a-InGaO (In:Ga = 2:1), O atom (bonded to 2 In and 1 Ga; 3.31 Å from the defect) at interstitial H (charge -1; as H on metal; nearest metals In at 1.9 Å, In at 2.0 Å, In at 2.3 Å, Ga at 3.2 Å and In at 3.3 Å)
functional: r2SCAN
remark: such values missed their lab check; a learned potential made the glass; usually not the lowest form at this charge
nuclear quadrupole coupling constant C_Q of ¹⁷O: 4.31 MHz
EFG asymmetry parameter η: 0.76

rearranged form of amorphous HfO2 with F, then modified (O replaced by 2 F: 1.7 per nm²), recoil ejection of HfF from the surface, HfF launched outward along the surface normal with 18.64 eV, all its atoms at one velocity, 5 Hf-O and 2 Hf-F surface bonds, Hf 3.35 Å below the highest atom, 1.19 nm² cell at 0 K, single run, the outgoing fragment being the kicked atoms with any ligands still hanging on, minus any that broke away
functional: r2SCAN molecular dynamics
remark: may be off, as the trajectory didn't conserve energy well; a learned potential made the glass
kinetic energy of the departing fragment along the surface normal at t = 119.86 fs: 4.09 eV
kinetic energy of the departing fragment along the surface normal at t = 146.58 fs: 3.11 eV
kinetic energy of the departing fragment along the surface normal at t = 176.03 fs: 2.83 eV
kinetic energy of the departing fragment along the surface normal at t = 203.44 fs: 3.11 eV
kinetic energy of the departing fragment along the surface normal at t = 235.34 fs: 2.88 eV
kinetic energy of the departing fragment along the surface normal at t = 267.12 fs: 1.74 eV

beta-Ga2O3 (C2/m), Au on Ga's site, on the Ga site with 6 O neighbours at a mean 2.00 Å, net spin 0 μB at charge 0 and 1 μB at charge -1
functional: HISS
remark: the host also self-traps holes; such barriers missed their lab check, and real ones can be far lower
Marcus-theory energy barrier to hole capture, initial charge -1: 0.84 eV

amorphous In-Ga-Zn oxide (In:Ga:Zn = 3:2:1), Ga atom (bonded to 5 O; 3.10 Å from the defect) at an O vacancy holding two H (charge 0; as two H on metals; the missing O was bonded to 1 In, 1 Ga and 1 Zn; nearest metals Ga at 1.8 Å, Zn at 1.9 Å, In at 2.2 Å, Ga at 3.2 Å and Ga at 3.5 Å)
functional: r2SCAN
remark: such values missed their lab check; a learned potential made the glass; the sign means little, as η is near 1
gallium-71 quadrupolar coupling C_Q: 24.6 MHz
EFG asymmetry parameter η: 0.93

HfSiO4 (I41/amd), Al on Si's site next to Si on Hf's site, charge -1, atom: O with 1 Al at 1.74 Å and 2 Hf at 2.03 to 2.20 Å, 1.7 Å from the defect
functional: r2SCAN ΔSCF
remark: such values missed their lab check
ΔBE(O 1s) vs. defect-free bulk: -1.25 eV
initial-state term of ΔE_B(O 1s) (defective minus perfect crystal): -1.08 eV
core-hole screening component of the oxygen 1s XPS chemical shift vs. the defect-free crystal: -0.17 eV

amorphous phase of In-Ga-Zn-O with 2:1:3 cation stoichiometry, O atom (of a hydroxyl; neighbours Zn at 2.10 Å (which has 4 O), In at 2.24 Å (6 O), In at 2.30 Å (6 O); H at 0.984 Å; 0.98 Å from the defect) at interstitial H (charge +1; as a hydroxyl; nearest metals Zn at 2.4 Å, Zn at 2.4 Å, In at 2.5 Å, In at 2.6 Å and In at 2.7 Å)
functional: r2SCAN with a full core hole
remark: such values missed their lab check; a learned potential made the glass
O K-edge XAS onset shift vs. the same atom in the defect-free structure: 1.88 eV
E_centroid(with defect) − E_centroid(without defect) for the same atom's O K-edge absorption: 0.88 eV

diffusion of the interstitial B along the (112)[1-10] symmetric tilt grain boundary in C11b WSi2
functional: RPBE
remark: not checked against measurements; a path might leave an antisite behind
[11̄0] migration barrier: 2.51 eV
[111̄] migration barrier: 2.01 eV
lowest activation energy for migration along the boundary minus that in the bulk: 0.62 eV
migration barrier in the easiest direction minus the bulk's, plus the segregation energy: -1.26 eV

a-InGaO (In:Ga = 3:1), O atom (bonded to 3 In and 1 Ga; 2.75 Å from the defect) at an O vacancy with one H 3.6 Å away (charge -1; as H on metal; the missing O was bonded to 3 In and 1 Ga; the metals nearest to the vacant site are Ga at 1.3 Å, In at 1.7 Å, In at 2.6 Å, In at 2.6 Å and In at 3.7 Å)
functional: r2SCAN
remark: such values missed their lab check; a learned potential made the glass; metals trap two of the electrons, and in HSE06 such forms are almost never as stable as charge +1
nuclear quadrupole coupling constant C_Q of ¹⁷O: 3.35 MHz
EFG asymmetry parameter η: 0.49

beta-Si₃N₄, Si_N–Al_Si, charge +1, spin 1/2, on the N site with 3 Si at a mean 1.73 Å, about C1 symmetry, nucleus: Si with 3 N at 1.71 to 1.73 Å and 1 Si at 2.21 Å, 2.21 Å from the atom with the most spin
functional: r2SCAN on HSE06 geometries
remark: this charge is never the stable one; the isotropic part lacks core polarization
²⁹Si isotropic hyperfine coupling constant: -22.0 MHz
anisotropic HF interaction constant b for ²⁹Si (defined by A∥ = a + 2b): -4.24 MHz

bare m-ZrO₂(001) surface, ordered monolayer of the sulfonic acid C6H6O3S (R-SO3H → RSO3* + H*, R = phenyl, H* on a surface anion), packing density 2.48 molecules/nm², 2 per supercell
functional: rev-vdW-DF2
remark: not checked against measurements; the surface may rebuild to a lower form; includes a rearrangement of the surface
reaction energy per molecule relative to the uncoated surface and gas-phase molecules (negative = favorable): -2.96 eV
ΔE_rxn per unit area (vs uncoated surface + gas, negative if exothermic): -7.4 eV/nm²

InGaZnO₄ (R3m) doped with tin to 4.9×10²⁰ atoms/cm³ (4% of the zinc sites), gallium and zinc occupying different crystal layers, neutral dopant superlattice, r2SCAN cell parameters of the undoped host, SOC excluded
functional: TASK on r2SCAN geometries
remark: not checked against measurements
computed undoped host band gap: 2.669 eV

a-SiO₂ with 4.1 surface OH sites per nm², etch step (*O)3SiF + HCl(g) + NH3(g) → (*O)2SiClF + *OH + NH3(g) (HCl breaking the Si-O back bond, with NH3 as the proton's relay), reacting Si: initial d(Si-F) = 1.58 Å, d(Si-O) = 1.60, 1.61, 1.63 Å, 1.63 Å bond broken, 1.45 nm² supercell
functional: HSE06-D3(BJ)//r2SCAN+rVV10 with a CCSD(T) cluster correction
remark: not checked against measurements; one patch of a glass that a learned potential made; one site of one small amorphous model; the reference surface relaxed to a lower form; the surface is metastable, as it has a lower form
overall reaction energy (isolated reactants to isolated products): -0.60 eV
ΔE_rxn from isolated reactants to adsorbed products (before desorption): -1.47 eV
desorption energy E_des of the volatile product: 0.86 eV

TiSi₂ (Fddd, No. 70), unsupported 3.09-nm-thick nanosheet with (010) faces, made, cell axes a, b, c in order of increasing length, atomic layers: 45, termination: Si on both faces, unrelaxed outermost Si–Ti interlayer spacing: 0.72 Å
functional: PBEsol on rescaled r2SCAN geometries
density of states at the Fermi level: 0.421 states/(eV atom)

a-InGaO (In:Ga = 1:2), O atom (neighbours Ga at 1.85 Å (which has 4 O), Ga at 1.89 Å (4 O), Ga at 1.96 Å (5 O)), undefected host, quenched structure no. 2, broadening width 1 eV, energies corrected to reproduce the experimental peak in ZnO
functional: r2SCAN with half a core hole
remark: not checked against measurements; a learned potential made the glass
X-ray absorption cross-section σ at O K-edge peak 1 of 3: 0.99 Mb
O K-edge XAS intensity at the top of peak 2 of 3 (as a cross section): 1.05 Mb
O K-edge NEXAFS cross section at the 3rd of 3 maxima: 1.04 Mb

surface step SiH₄* + I* → SiH₃* + HI* on the Si-terminated TaSi₂(101̄2) surface carrying 6.5 preadsorbed I per nm², slab cell with a surface area of 1.53 nm²
functional: RPBE//rev-vdW-DF2
remark: the surface itself rearranges; an adsorbed state may be short-lived; the layer rearranges into a higher form than its reference, and a lower one may exist; the barrier may be far too high, as the path may not begin at the reactant's lowest pose; the search may have missed a lower arrangement of the layer
reverse reaction barrier with respect to separately adsorbed products: 1.27 eV

wurtzite AlN (P6₃mc, No. 186), Ti_Al–Ca_Al, charge +1, spin 1/2, about C1 symmetry, nucleus: Al with 4 N at 1.86 to 1.94 Å, 1.94 Å from the atom with the most spin
functional: r2SCAN on HSE06 geometries
remark: the isotropic part lacks core polarization
a_iso(²⁷Al): -20.6 MHz
²⁷Al dipolar hyperfine coupling b (A_∥ = a_iso + 2b): 0.68 MHz